## surface-fluorinated bixbyite In2O3(111) (F coverage: 3.4 atoms/nm²), reaction In* + F* + CH3COOH(g) → In(CH3COO)* + HF(g) at a top In atom (originally bonded to 3 O and 3 F), 1.78 nm² surface cell
ωB97M-V//r²SCAN+rVV10 results
remark: not checked against measurements; a state may be metastable
reaction energy of the ligand's uptake: -0.25 eV